Computed values

Formula	Symmetry	Case	Theory	Remark	Result
the gas-phase reaction Rh(CH2CHCH2)3 → Rh(CH2CHCH2)2 + CH2CHCH2	-	-	a collision-limit estimate on PBE0-D3(BJ) with Lindemann falloff	not checked against measurements	log10 of the upper-bound rate coefficient in s⁻¹ (300 °C, 100 Pa N$_2$ buffer gas) 1.5
outward O diffusion at Al$_3$Ti(110) (Al-terminated)	-	least tightly bound of 7 adsorbed O per cell (10.0 per nm²), returning to its most stable surface site from its most stable site up to 2.15 Å below, with the others kept on the surface	rev-vdW-DF2	not checked against measurements; the layer reconstructs the surface, and other reconstructions may be lower; metastable, as a structure with another adatom moved lies lower; rough, as the saddle is mainly a motion of other atoms	ΔE$_{ZPE}$ (transition state minus initial state) -0.01 eV; pre-exponential factor at 300 °C 5e+12 s⁻¹
clean Mo(110) surface	-	reaction MoCl5 → MoCl4* + Cl* at a full inhibitor layer of 1,2,4-triazole (bound by triazole → C2H3N3*; 2.6 per nm²), 1.54 nm² periodic slab, gas held at 10 Pa	transition-state theory on optB88-vdW//r2SCAN+rVV10	not checked against measurements; an upper limit; with estimated vibrations	base-10 logarithm of the reactive sticking coefficient, 400 °C 0.0
AlN (wurtzite), Lu content 8.33% of cation sites	-	(0001) thin film, in-plane biaxial strain +1%, one Al$_{44}$Lu$_4$N$_{48}$ quasirandom supercell, homogeneous ferroelectric switching along the path through the planar h-BN-like configuration	r2SCAN+rVV10	-	cell volume per cation at the saddle point 19.45 Å³; lattice parameter ratio c/a of the transition-state structure 1.387; theoretical energy band gap (at the transition state) 3.3 eV
oxidative addition reaction CuCl + SiH$_4$ → CuH(SiH$_3$)Cl in the gas phase	-	-	r2SCAN-D4//ωB97X-D3(BJ)	the same calculation in ωB97M-V missed its lab check on transition metals' reaction enthalpies; a species has a lower, rearranged form; a species is a high-lying triplet, not what would really form	enthalpy change from reactants to products at 298 K 127.6 kJ mol⁻¹
amorphous In-Ga-Zn oxide (In:Ga:Zn = 3:1:1)	-	O atom (bonded to 2 In and 2 Zn at 1.96 to 2.23 Å), defect-free, quenched sample 2	LAK on r2SCAN geometries	such values missed their lab check; a learned potential made the glass	oxygen-17 quadrupolar coupling C_Q 2.77 MHz
SiHF$_3$* → SiHF$_2$* + F* on Ni/Si-terminated NiSi(111)	-	-	r2SCAN+rVV10//rev-vdW-DF2	the same calculation in rev-vdW-DF2 missed its lab check	activation energy from the adsorbed reactant 0.79 eV; transition-state level on the energy profile, with the gas-phase reactant as zero 0.51 eV
the reaction SiBrI3* → SiI3* + Br* on Si-terminated tetragonal WSi2(112)	-	-	harmonic transition-state theory on r2SCAN+rVV10//rev-vdW-DF2	the same calculation in rev-vdW-DF2 missed its lab check on barriers; the barrier may be far too high, as the path may not begin at the reactant's lowest pose; the saddle is mainly another motion than the bond's breaking; further bonds break past the saddle	common logarithm of the rate constant of the back reaction in s⁻¹ per site, at 300 °C and unit coverages -1.0; log10 of the reaction probability per incident gas molecule at 300 °C 0.0
reaction dmap* → CH3N(CH3)CH2C(CH3)O* + H* on Cu(111)	-	dmap: 1-dimethylamino-2-propoxide	harmonic transition-state theory on r2SCAN+rVV10//rev-vdW-DF2	the same calculation in rev-vdW-DF2 missed its lab check on barriers	log10(k$_f$/s⁻¹) at 200 °C 1.7; log10(k$_f$/s⁻¹) at 300 °C 3.8; log10(k$_f$/s⁻¹) at 400 °C 5.3; common logarithm of the rate constant of the back reaction in s⁻¹ per site, at 300 °C and unit coverages 8.0
amorphous oxide with a metal composition of In:Ga:Zn = 1:1:2	-	In atom (with a share of the trapped electrons; neighbours O at 2.16, 2.19 and 2.20 Å; nearest metal Zn at 2.75 Å; 3.31 Å from the defect) at interstitial H (charge -1; as a hydroxyl; nearest metals Zn at 2.4 Å, Zn at 2.5 Å, Zn at 2.6 Å, In at 2.8 Å and Zn at 3.1 Å)	HSE06 ΔSCF on r2SCAN geometries	not checked against measurements; a learned potential made the glass; it may ionize in a larger cell; metals trap two of the electrons, and in HSE06 such forms are almost never as stable as charge +1; without the cell's charged background, about 0.2 eV higher per unit of positive charge	In 3d binding energy relative to the average for indium in the defect-free film -1.14 eV
OsBr⁺ + Br dissociation pathway of isolated OsBr$_2$⁺	-	-	ωB97M-V//ωB97X-D3(BJ)	not checked against measurements; includes a large, rough spin-orbit shift	ΔE$_{diss}$(0 K) 2.76 eV
Hf$_{0.5}$Zr$_{0.5}$O$_2$ (polar orthorhombic Pca2₁) doped with Lu on 12.5% of the cation sublattice and charge-balanced by vacancies on 3.12% of O sites	-	zero pressure, one Hf$_{14}$Zr$_{14}$Lu$_4$O$_{62}$ SQS	DFT-PBEsol	not checked against measurements	a-axis lattice constant 5.235 Å; unit-cell dimension along the b axis 5.062 Å; c-axis lattice parameter 5.105 Å
amorphous Ga-Zn oxide (Ga:Zn = 1:5)	-	Zn atom (bonded to 4 O; 4.00 Å from the defect) (the lower in coupling of 2 such) at an O vacancy holding one H (charge -1; as H on metal; the missing O was bonded to 1 Ga and 3 Zn; nearest metals Zn at 1.4 Å, Zn at 1.9 Å, Zn at 2.0 Å, Ga at 2.3 Å and Zn at 3.3 Å)	DFT-r2SCAN	such values missed their lab check; a learned potential made the glass; it may ionize in a larger cell; metals trap two of the electrons, and in HSE06 such forms are almost never as stable as charge +1	⁶⁷Zn quadrupole coupling constant (C_Q) -24.5 MHz; EFG asymmetry parameter η 0.83
gaseous H3PO3	-	name: phosphonic acid	B2GP-PLYP-D3(BJ)//ωB97X-D3(BJ)	not checked against measurements	adiabatic ionization potential 10.69 eV
gaseous Ta(OEt)3⁻	-	doublet, anion of: triethoxotantalum	ωB97X-D3(BJ)	the ion is at best metastable	zero-point energy correction 5.687 eV
splitting of surface-bound PF into adsorbed fluorine and phosphorus atoms on Co/Si-terminated CoSi(100)	-	-	RPBE//rev-vdW-DF2	-	activation energy from the adsorbed reactant 0.31 eV
amorphous Al$_2$O$_3$ surface with OH at an areal density of 7.2 nm⁻²	-	Si atom (bonded to 2 H and 2 Cl, and to O of the surface) of intact adsorbed SiH2Cl2, coverage 0.90 × 10¹⁴ cm⁻²	HSE06 ΔSCF on r2SCAN+rVV10 geometries	not checked against measurements; one small patch, and a learned potential made the glass; the surface is metastable, as it has a lower form; a bond of the surface opens	Si 2p3/2 core-level shift relative to Si bonded to 2 H and 2 Cl in gas-phase SiH$_2$Cl$_2$ -1.45 eV
α-quartz SiO2	P3221	Sn on Si's site next to interstitial O, charge +2, C1 symmetry	RPBE at r2SCAN's lattice	-	O-O bond distance at the defect site 1.247 Å
an O dangling bond (backed by one Hf) near the interface of amorphous HfO2 on monolayer WS2	-	1.4 Å into the amorphous HfO2 from interface 1, total charge 0, reaction: O-H + H′2 → O-H′ + HH′	RPBE + transition-state theory with a kT/h prefactor	one path at one site in one model; more than one step, with one saddle converged; not checked against measurements	log10(k$_f$/s⁻¹) with zero-point energy correction at 125 °C -7.7; log10(k$_f$/s⁻¹) with zero-point energy correction at 400 °C 0.9; zero-point-corrected log10 of the reverse reaction rate in s⁻¹ at 125 °C -6.8; zero-point-corrected log10 of the reverse reaction rate in s⁻¹ at 400 °C 1.5
bare WC(0001), ending in W	-	etch step HF(g) → F (on 1 W) + H (on 3 W) (HF breaking its H-F bond), 0.88 nm² cell	r2SCAN+rVV10	-	TS Bader partial charge on the reacting F atom -0.71 e; TS Bader partial charge on the reacting H atom 0.21 e
amorphous Ga2O3	-	Ga atom (neighbours O at 1.85, 1.86 and 1.87 Å; H at 1.93 Å; nearest metal Ga at 2.71 Å; 1.65 Å from the defect) at an O vacancy holding one H (charge 0; as H on metal; the missing O was bonded to 3 Ga; nearest metals Ga at 1.6 Å, Ga at 1.8 Å, Ga at 2.0 Å, Ga at 3.2 Å and Ga at 3.4 Å)	HSE06 on r2SCAN geometries	not checked against measurements; a learned potential made the glass; this method's Ga and In couplings were 30 to 70% too small in two measured radicals; the isotropic part lacks core polarization; this form is never the stable one in HSE06	⁶⁹Ga isotropic hyperfine coupling constant 1216 MHz; smallest-magnitude ⁶⁹Ga A-tensor principal value 1170 MHz; principal ⁶⁹Ga hyperfine coupling constant of intermediate magnitude 1173 MHz; largest-magnitude ⁶⁹Ga A-tensor principal component 1305 MHz
elementary step Nb(CH$_3$)Cl$_2$* + * → NbCl$_2$* + CH$_3$* on Si-terminated NbSi$_2$(10-12)	-	-	rev-vdW-DF2	this method missed its lab check; the surface itself rearranges	activation energy from the adsorbed reactant 0.70 eV
bare Ru(0001)	-	surface Ru atom (bonded to 9 Ru, and to Cl of the adsorbate; level with the adsorbate-free surface's top heavy atom; one of 8 alike) beside reacted MoOCl4 (split into ClMoO (on Ru) and 3 × Cl (on Ru)), coverage 0.99 per nm²	r2SCAN ΔSCF on r2SCAN+rVV10 geometries	its lab check passed, but had no case like this; other products may be lower	binding energy E$_b$ of the ruthenium 3d5/2 level with respect to the Fermi energy after calibration to one experimental line 279.68 eV; XPS chemical shift of Ru 3d5/2 from the substrate component -0.32 eV; initial-state contribution to the substrate-referenced ruthenium 3d5/2 binding-energy shift -0.26 eV; ΔBE_final(Ru 3d5/2) vs. substrate peak -0.06 eV
O-terminated TiN(111) (1 ML of O on the sites of the next N layer, with H on one third of the O atoms)	-	N atom (in H5N2, which has no bond to the surface; bonded to 3 H and N; donating 2 H bonds to O) of reacted N2H4 (turned into H5N2 (with H from the slab, with no bond to the surface)), coverage 1.08 × 10¹⁴ cm⁻²	r2SCAN ΔSCF on r2SCAN+rVV10 geometries	not checked against measurements; an idealized termination; other products may be lower	initial-state contribution to the N 1s core-level shift relative to N bonded to 2 H and N in gas-phase N$_2$H$_4$ (work function of the adsorbate-free surface added) 3.19 eV
amorphous MoO3 with 4.1 OH per nm² (a model of molybdenum's native oxide)	-	reaction O-H* + HfCpCl3 → O-HfCl3* + CpH (HfCpCl3 = trichloro(cyclopentadienyl)hafnium), 1.46 nm² cell, gas at 10 Pa	transition-state theory on r2SCAN+rVV10	this method missed its lab check on sticking probabilities; one patch of a glass that a learned potential made; with estimated vibrations	log10(ν / s⁻¹) of the reaction out of the adsorbed state at 250 °C 12.4; base-10 logarithm of the unimolecular rate constant from the adsorbed state in s⁻¹ at 250 °C -1.2
gaseous Ta(NtBu)Br	-	name: bromo(tert-butylimido)tantalum	B2GP-PLYP-D3(BJ)//ωB97X-D3(BJ)	a ground state's spin is unsure	singlet–triplet splitting ΔE$_{ST}$ (triplet minus singlet, no ZPE) 0.09 eV
bixbyite In2O3	Ia-3	N on O's site next to Si on In's site, charge 0, C1 symmetry, local vibrational mode: the 2nd highest of 7 found about its light atoms, mainly a stretch of O-Si	PBEsol at r2SCAN's lattice	its lab check passed, but had no case like this; the structure may be metastable in r2SCAN	harmonic vibrational wavenumber 700 1/cm
the gas-phase reaction Ta(NtBu)Et3 → Ta(NtBu)HEt2 + C2H4	-	-	PBE0-D3(BJ)	-	transition-state imaginary wavenumber (magnitude) 121 1/cm; internuclear distance of the partially broken C-H bond in the activated complex 1.931 Å; internuclear distance of the partially broken Ta-C bond in the activated complex 2.525 Å; interatomic distance between tantalum and hydrogen in the transition state, for the bond that forms 1.813 Å
the asymmetric 40.5° grain boundary (5 -14 3)/(-5 -13 6) (Σ23) in fcc Ir	-	-	DFT-r2SCAN	not checked against measurements	excess energy of the grain boundary per unit area 1.99 J/m²
Ru2B3	P63/mmc	r2SCAN structure	DFT-r2SCAN	-	ballistic conductance per unit area across the (0001) plane 0.349 ×10¹⁵ S/m²; ballistic conductance per unit area across the (10-10) plane 0.505 ×10¹⁵ S/m²; ballistic conductance per unit area across the (11-20) plane 0.538 ×10¹⁵ S/m²; ballistic conductance per unit area across the (10-11) plane 0.517 ×10¹⁵ S/m²
Si(100)-(2×1), with one H on each dimer atom	-	etch step (*Si)2(*SiH)SiH + H2O2(g) → (*Si)2SiH(OH) + *SiH(OH) (H2O2 breaking the Si-Si dimer bond), 1.18 nm² cell	r2SCAN+rVV10	other bonds change too; the etchant has already bound at the start; the saddle may be that of another motion	zero-point correction to the activation barrier (from an intermediate) -0.05 eV; zero-point correction to the apparent activation barrier, measured from the separated reactants -0.04 eV
wurtzite AlN co-doped with Mg (33.3% of cation sites) and V (16.7% of cation sites)	-	no applied stress, one SQS realization with cell contents Al$_{24}$Mg$_{16}$V$_8$N$_{48}$, uniformly poled (one domain)	DFT-r2SCAN	not checked against measurements; functionals disagree widely	e33 1.98 C/m2